When α-TeO2 [P41212] (+2.4% uniaxial strain along [100]) is calculated with DFT-PBEsol, the E_strain is 0.751 meV per atom and the tension-positive uniaxial stress is 0.727 GPa. When BSi2As [I-42d, #122] (+1.5% (001) biaxial strain, out-of-plane dimension fixed) is calculated with r²SCAN+D3(BJ), the E_strain is 6.128 meV per atom and the mean in-plane stress (negative in compression) is 3.960 GPa. We ran PET-MAD-S 1.6+D3(BJ) (machine-learned potential) on Al3NAs2 [I-4m2, #119] (+4.5% (001) biaxial strain, out-of-plane dimension fixed) and found that its E_strain is 44.33 meV per atom and its mean in-plane stress (negative in compression) is 8.340 GPa. When Sc2InAlN4 [R3m, #160] (+0.75% (0001) biaxial strain) is calculated with DFT (r2SCAN), the E_strain is 1.774 meV per atom and the mean in-plane stress (negative in compression) is 3.740 GPa. When AgIn3Sb2Te2 [P-4m2] (+3% biaxial strain in the (001) plane) is calculated with PET-OMAD-S+D3(BJ) (machine-learned potential), the E_strain is 7.452 meV per atom and the mean in-plane stress (negative in compression) is 1.088 GPa. We ran SCAN+rVV10 on SrAl4O7 [C2/c, #15] (+2% (001) biaxial strain, out-of-plane dimension fixed) and found that its E_strain is 8.089 meV per atom and its mean in-plane stress (negative in compression) is 5.028 GPa. We ran DFT (r2SCAN) on AuGaTe2 [I-42d, #122] (under uniaxial strain of +1.2% in the [110] direction) and found that its E_strain is 0.815 meV per atom and its tension-positive uniaxial stress is 0.717 GPa. When BN [F-43m] (-1% uniaxial strain along [111]) is calculated with PET-OMat-S+D3(BJ) (machine-learned potential), the E_strain is 1.962 meV per atom and the tension-positive uniaxial stress is -10.24 GPa. When CdZnTe2 [Pmc2_1, #26] (strained +1.5% in shear between [100] and [001]) is calculated with Stillinger-Weber (force field), the E_strain is 0.392 meV per atom and the shearing stress is 0.273 GPa. When K2NiF4-type Sr2VO4 (+3% (001) biaxial strain) is calculated with PET-OMat-S (machine-learned potential), the E_strain is 13.98 meV per atom and the mean in-plane stress (negative in compression) is 5.120 GPa. We ran LAK on ceria (CeO2) [Fm-3m] (+1.5% biaxial strain in the (111) plane) and found that its E_strain is 3.380 meV per atom and its mean in-plane stress (negative in compression) is 2.870 GPa. We ran DFT (LDA) on Na2MgHgF6 [R3, #146] (under uniaxial strain of +1% in the [1-100] direction) and found that its E_strain is 0.241 meV per atom and its tension-positive uniaxial stress is 0.627 GPa. When Zn5Se4Te [I-4m2, #119] (+2% (100) biaxial strain, out-of-plane dimension fixed) is calculated with DFT (r2SCAN), the E_strain is 8.301 meV per atom and the mean in-plane stress (negative in compression) is 2.667 GPa. When Mg2STe [P3m1, #156] (+2.25% (0001) biaxial strain) is calculated with PET-OMAD-S (machine-learned potential), the E_strain is 5.415 meV per atom and the mean in-plane stress (negative in compression) is 1.377 GPa. We ran DFT (r2SCAN) on AgZn2InO4 [I-42m, #121] (uniaxially strained by -3% along [110], zero transverse strain) and found that its E_strain is 6.498 meV per atom and its tension-positive uniaxial stress is -5.097 GPa. We ran r²SCAN+D3(BJ)-ATM on Y2AlN3 [Immm] (+0.8% biaxial strain in the (010) plane) and found that its E_strain is 2.004 meV per atom and its mean in-plane stress (negative in compression) is 3.045 GPa.